OsTlBr6 [R-3m], +1.5% uniaxial strain along [11-20], other dimensions held | DFT-r2SCAN | net magnetic moment μ 0.00 μ_B/atom
Pt3Co2 [Cmmm, orthorhombic] | DFT-PBEsol | net magnetic moment μ 1.00 μ_B/atom